When one impact of a neutral 15 eV Ar atom on Si(100)-(2×1) surface with all dimers doubly occupied by Cl (one per dimer atom) (incident along the normal, aimed at a point 0.1 Å from the middle of the widest gap between the top atoms, on a line that passes 1.90 Å from Si 1.2 Å below the top and 0.15 Å from Si 2.5 Å below the top, slab at 0 K, at the moment of the greatest force on the projectile) is calculated with HSE06 on r²SCAN geometries (remark: not checked against measurements; one trajectory, not a mean), the E_pot relative to the resting slab plus the isolated projectile is 9.46 eV.
When one impact of a neutral 6.8 eV Xe atom on bare Pt(111) (incident at 30° from the normal, on a line that passes 1.18 Å from Pt at the top and 1.58 Å from Pt at the top, slab at 0 K, at the moment of the greatest force on the projectile) is calculated with PBEsol on r²SCAN geometries (remark: not checked against measurements; one trajectory, not a mean), the E_pot relative to the resting slab plus the isolated projectile is 2.92 eV.